DFT results

Formula & Symmetry & System & Functional & Remark & E$_{int}$ of the pair (< 0 for attraction) [eV] \\
\hline
Y-Pd-In-Sn compound Y$_{6}$Pd$_{3}$In$_{22}$Sn$_{2}$ & P2, monoclinic & dopants on mutually distant sites & r2SCAN+SOC & doubtful: it includes the strain energy of another functional's geometry & 0.282 \\
La-Zr-Zn-Sn compound La$_{5}$ZrZn$_{6}$Sn$_{6}$ & P$\bar{3}$1m, trigonal & intermediate pair & HSE06 & doubtful: it includes the strain energy of another functional's geometry & -0.297 \\
Pb4O7Br & Imm2 & close pair & CHGNet 0.3.0 (machine-learned potential) & - & 0.882 \\
sodium cadmium oxide (NaCd$_{7}$O$_{8}$) & Fmmm, orthorhombic & small pair separation & HISS & doubtful: it includes the strain energy of another functional's geometry & 0.085 \\
scandium tantalum niobium carbide (ScTa$_{5}$Nb$_{10}$C$_{8}$) & P3m1, trigonal & intermediate pair & HSE06 & doubtful: it includes the strain energy of another functional's geometry & 0.041 \\
Zr-Ti-V-Mo compound Zr$_{4}$Ti$_{7}$VMo$_{4}$ & I4mm, tetragonal & small pair separation & MACE-MPA-0 (machine-learned potential) & doubtful & 0.001 \\
Be13AsTe12 & P1 & far pair & MS-B86bl & doubtful: it includes the strain energy of another functional's geometry & 0.033 \\
Ga7HgP4As4 & P1 & middle pair & PBEsol & doubtful: the cell, or its vacuum, may be too small for this result & -0.010 \\
cobalt sulfide (Co$_{2}$S$_{25}$) & P1, triclinic & intermediate pair & r2SCAN+rVV10 & doubtful: it includes the strain energy of another functional's geometry & -1.623 \\
Al$_{7}$GeC$_{4}$O$_{4}$ & R3m, rhombohedral & intermediate pair & PET-MAD-S 1.6+D3(BJ) (machine-learned potential) & - & -0.191 \\
Zr$_{6}$PS$_{9}$Te$_{2}$ & - & 2D slab, intermediate pair & r2SCAN & doubtful: the reference from which the result counts may be unsound & -0.680 \\
Zr6N7Br & R3 & middle pair & PBEsol & doubtful: the cells may differ in a second way, such as a distortion that only some of them made, so their differences needn't come from the stated change & -3.113 \\
Ca-Ga-Au compound Ca$_{6}$GaAu$_{7}$ & R3, rhombohedral & small pair separation & PBEsol & doubtful: the cells may differ in a second way, such as a distortion that only some of them made, so their differences needn't come from the stated change & -0.366 \\
Na4Ca2Ge2ICl11 & P1 & middle pair & LDA & doubtful: it includes the strain energy of another functional's geometry & 0.004 \\
Li3Ta3O8N & P1 & far pair & PBEsol & doubtful: the reference from which the result counts may be unsound & -0.285 \\
Ga$_{4}$In$_{4}$SiP$_{5}$Sb$_{2}$ & Cm, monoclinic & small pair separation & WC & doubtful: it includes the strain energy of another functional's geometry & -0.413 \\
Tl$_{6}$Na$_{2}$TeBr$_{7}$ & Imm2, orthorhombic & small pair separation & HSE06 & doubtful: it includes the strain energy of another functional's geometry & -1.109 \\
Hf-In-Bi compound HfIn$_{7}$Bi$_{8}$ & Imm2, orthorhombic & intermediate pair & PET-OMAD-S (machine-learned potential) & - & -0.135 \\
Ge$_{14}$Sb$_{2}$Se$_{19}$ & P1, triclinic & intermediate pair & HSE06 & doubtful: it includes the strain energy of another functional's geometry & 0.397 \\
Nb-Pt-Rh compound Nb$_{2}$PtRh$_{5}$ & Fmm2, orthorhombic & small pair separation & r2SCAN & - & 0.101 \\
Mg-Cu-Pb compound Mg$_{7}$CuPb$_{4}$ & Imm2, orthorhombic & small pair separation & vdW-DF3-opt2 & doubtful: it includes the strain energy of another functional's geometry & -0.113 \\
Zn$_{3}$Rb$_{6}$PTe$_{5}$ & P1, triclinic & intermediate pair & SevenNet-l3i5 (machine-learned potential) & - & 0.075 \\
Ga$_{8}$As$_{5}$SeSb$_{2}$ & C2, monoclinic & dopants on mutually distant sites & PBEsol & doubtful & 0.116 \\
Fe-Co-Pd compound Fe$_{2}$Co$_{19}$Pd$_{9}$ & P31m, trigonal & small pair separation & CHGNet 0.3.0 (machine-learned potential) & - & 0.123 \\